We ran LDA on r2SCAN+rVV10 geometries on a freestanding anatase (I41/amd) TiO2 (101) slab with 6 cation layers (Sm-doped on Ti sites in a 2×1 cell, 2 Sm and 1 O vacancy per 39 Å² cell, bare, dopants in the middle layers) (remark: not checked against measurements) and found that its solution energy (taking up bixbyite Sm2O3 and giving off rutile TiO2) is 0.989 eV per Sm and its magnitude of the change on doping in the vacuum-level step is 0.31 eV.
When an unsupported (001) nanosheet comprising 6 cationic layers of m-ZrO2 (P21/c) (unpassivated slab, 2×1 in-plane supercell, 2 Sm in place of Zr and 1 missing O per 54 Å², dopants in the second cation plane) is calculated with r2SCAN on r2SCAN+rVV10 geometries (remark: not checked against measurements; includes a lasting rearrangement of the host), the solution energy (taking up bixbyite Sm2O3 and giving off monoclinic ZrO2) is -0.183 eV per Sm and the change on doping in the vacuum-level step (face near the dopants minus far face) is -0.52 eV.